Compound & Space group & Case & Theory & Remark & net spin moment [μB per atom] \\
\hline
CrZnO2 & R-3m & - & r2SCAN & - & 0.64 \\
tetragonal Cr5Rh & P4/mmm & - & PBEsol+SOC & doubtful & 0.45 \\
orthorhombic Fe2Rh3Pt2Ni & Pmm2 & - & LDA & - & 0.79 \\
W2Ru7Co & P3m1 & +2.25% shear strain between [1-100] and [0001] & r2SCAN & - & 0.12 \\